Computed values

* InGaZnO4 quenched into the amorphous state at 270 K ps⁻¹, O atom (bonded to 1 In and 2 Ga; 3.45 Å from the defect) at an O vacancy (charge 0; the missing O was bonded to 1 In, 1 Ga and 2 Zn; nearest metals Ga at 1.7 Å, In at 1.8 Å, Zn at 2.5 Å, Zn at 2.6 Å and Ga at 3.4 Å): LAK on r2SCAN geometries (remark: such values missed their lab check; a learned potential made the glass) ¹⁷O quadrupole coupling constant (C_Q) 4.57 MHz